First-principles data

Formula  Symmetry  System  measured  Method  Remark  Result
trigonal InGa5NAs5  P3m1, #156  -  -  PET-OMAD-S (machine-learned potential)  -  shear modulus (Hill average) 21.32 GPa; Young's modulus (Hill average) 57.91 GPa; elastic constant C11 89.93 GPa; elastic constant C12 69.25 GPa; elastic constant C13 38.02 GPa; elastic constant C33 141.8 GPa
trigonal In3PAsSb  P3m1, #156  -  -  GGA-PBEsol  -  volume 29.2 Å³/atom
monoclinic BaNi2Sn2  P2_1/m, #11  -  -  GGA-PBE  -  formation energy -0.38 eV/atom
monoclinic NaLiAg2In4S8  C2, #5  (001)-plane biaxial strain: +3%  -  CHGNet 0.3.0+D3(BJ) (machine-learned potential)  -  volume 24.1 Å³/atom
alpha-quartz GeO2  P3221  -  formation enthalpy -557.82 kJ/mol, or -1.9271 eV/atom (hexagonal, 298 K)  r²SCAN  doubtful: it includes the strain energy of another functional's geometry  formation energy -1.75 eV/atom
orthorhombic NaLiCr2F8  Immm, #71  (100)-plane biaxial strain: +1.6%  -  MACE-MPA-0 (machine-learned potential)  -  volume 13.2 Å³/atom
rhombohedral In2GaAlP4  R3m, #160  at 2 GPa  Al0.25Ga0.25In0.5P (alloy, F-43m) at ambient pressure: band gap 2.25 eV (disordered alloy, at direct-indirect crossover composition)  r2SCANh  -  computed band gap 1.87 eV
trigonal AlBN2  P3m1, #156  -  -  HSE  -  computed smallest direct gap 6.504 eV
tetragonal sodium bismuth titanate  P4mm, #99  (001)-plane biaxial strain: +1%  -  SevenNet-l3i5+D3(BJ) (machine-learned potential)  -  volume 12.3 Å³/atom
4H-silicon  P6_3/mmc, #194  -  Si (diamond, Fd-3m): highest zone-centre phonon 521 cm⁻¹ (Raman scattering)  GGA-PBEsol  without LO-TO splitting  highest zone-center phonon 506 cm-1
tetragonal SnZn3Te4  P4/mmm, #123  -  -  r²SCAN  -  volume 25.7 Å³/atom
monoclinic YGaAl2N4  C2/m, #12  +1% [100] uniaxial strain, lateral dimensions fixed  -  r²SCAN  -  mean distance to the nearest neighbour 2.056 Å; shortest distance from Al to its first shell of neighbours 1.975 Å; longest distance from Al to its first shell of neighbours 2.254 Å
LiPbFeF6  P-31c  -  -  PBE+U  -  lattice constant a 5.307 Å; lattice constant c 10.61 Å
Mg3ZnO4  Pm-3m  -  -  HSE06@PBE  -  computed band gap 4.01 eV
GeSnO2  -  2D form  -  r2SCAN+rVV10  -  computed band gap 2.84 eV
tetragonal tungsten disilicide  I4/mmm, #139  -  -  LAK  -  density of states within about 0.2 eV of the Fermi level 0.063 states/eV per atom